Q: What does transition-state theory on ωB97M-V//r2SCAN+rVV10 give for imidazole adsorbed on amorphous SiO2 with 4.1 OH per 100 Å² of surface (slab cell with a surface area of 1.45 nm²) (remark: not checked against measurements; one patch of a glass that a learned potential made; the slab has a lower form)?
A: The Arrhenius activation energy of molecular desorption (250 °C) is 1.18 eV, the log10 of the rate constant of molecular desorption in s⁻¹ (150 °C) is 2.9, the log10 of the rate constant of molecular desorption in s⁻¹ (250 °C) is 5.6, the log10 of the rate constant of molecular desorption in s⁻¹ (350 °C) is 7.4 and the log10 of the rate constant of molecular desorption in s⁻¹ (450 °C) is 8.7.